Computed values

Formula; Symmetry; System; Method; Remark; Result
B2 ruthenium aluminide; -; Be_Al; PBEsol; not checked against measurements; isotropic principal value of the elastic dipole (positive if it expands the crystal) -6.3 eV
diamond cubic silicon; -; Mo_i, ground-state configuration in each charge state; DD-r²SCAN; -; isotropic principal value of the elastic dipole (positive if it expands the crystal) (charge +1, Fermi level at the valence band top) 3.2 eV
periclase (magnesia); -; Hg_Mg, ground-state configuration in each charge state; HSE06; "the supercell may bias an open shell's anisotropy; not checked against measurements"; isotropic principal value of the elastic dipole (positive if it expands the crystal) (charge +2, Fermi level at the valence band top) 11.8 eV
B2 nickel monoaluminide; -; Pt_Ni; RPBE; not checked against measurements; isotropic principal value of the elastic dipole (positive if it expands the crystal) 5.4 eV
zinc-blende SiGe; F-43m; Cd on Si's site, an ordered alloy, in its lowest form at each charge; HSE06; not checked against measurements; isotropic principal value of the elastic dipole (positive if it expands the crystal) (charge -2, Fermi level at the valence band top) 6.4 eV
fcc iridium; Fm-3m; Zn_Ir; PBEsol; this method missed its lab check; isotropic principal value of the elastic dipole (positive if it expands the crystal) -1.4 eV
cubic diamond (carbon); -; Co_C, ground-state configuration in each charge state; r2SCAN; -; isotropic principal value of the elastic dipole (positive if it expands the crystal) (charge +1, Fermi level at the valence band top) 21.0 eV